ordered Sn<sub>0.3125</sub>Ge<sub>0.0625</sub>Si<sub>0.625</sub> [P2, monoclinic], substitutional Ga on the Sn site (Ga<sub>Sn</sub>) (site 2 of 4), sublattice concentration 1/10
functional: r2SCAN
substitutional energy: -0.10 eV

PbS2 [I4/mcm], As substituting for S, 1 in 16
functional: PET-OMAD-S (machine-learned potential)
substitutional energy: 0.68 eV

Ga<sub>2</sub>AlN<sub>2</sub>As [P3m1, trigonal], substitutional C on the N site (C<sub>N</sub>) (next to 4 Ga), sublattice concentration 1/8
functional: MACE-MPA-0 (machine-learned potential)
substitutional energy: 1.71 eV

W<sub>2</sub>Mo<sub>3</sub>Si<sub>3</sub> [C2/c, monoclinic], substitutional Al on the Si site (Al<sub>Si</sub>) (next to 4 Mo, 2 Si and 4 W), sublattice concentration 1/12
functional: PBEsol
substitutional energy: 0.72 eV